Task: estimate the r2SCAN+rVV10 result for the surface of amorphous InGaZnO4, initially clean, with HCl adsorbed at an areal density of 1.7 nm⁻² (1.16 nm² cell) (remark: a rebuilt layer, which a real surface needn't reach; one patch of a glass that a learned potential made).
Answer: initial-state mean Bader charge of the surface gallium atoms that go on to bond 1 added Cl 1.89 e, mean QTAIM (Bader) atomic charge of surface Ga in the modified surface, 1 added Cl attached 1.84 e, d_bb(Ga–O), mean over intact back bonds, before modification, surface Ga bonded to 1 added Cl 1.881 Å and average backbond length to O after the modification for surface Ga bound to 1 of the added Cl (intact backbonds only) 1.850 Å

Task: estimate the r2SCAN+rVV10 result for initially bare amorphous HfO2, after adsorbing 10.0 HCl per nm² (1.20 nm² cell) (remark: a rebuilt layer, which a real surface needn't reach; one patch of a glass that a learned potential made).
Answer: initial-state mean Bader charge of the surface hafnium atoms that go on to bond 1 added Cl 2.67 e, mean QTAIM (Bader) atomic charge of surface Hf in the modified surface, 1 added Cl attached 2.71 e, d_bb(Hf–O), mean over intact back bonds, before modification, surface Hf bonded to 1 added Cl 2.136 Å and average backbond length to O after the modification for surface Hf bound to 1 of the added Cl (intact backbonds only) 2.142 Å

Task: estimate the r2SCAN+rVV10 result for a rearranged configuration of a-Al2O3 with surface OH after HCl adsorption at 3.6 molecules/nm² (1.11 nm² cell) (remark: a rebuilt layer, which a real surface needn't reach; one patch of a glass that a learned potential made).
Answer: initial-state mean Bader charge of the surface oxygen atoms that go on to bond 1 added H -1.64 e, mean QTAIM (Bader) atomic charge of surface O in the modified surface, 1 added H attached -1.46 e, d_bb(O–Al), mean over intact back bonds, before modification, surface O bonded to 1 added H 1.881 Å and average backbond length to Al after the modification for surface O bound to 1 of the added H (intact backbonds only) 1.858 Å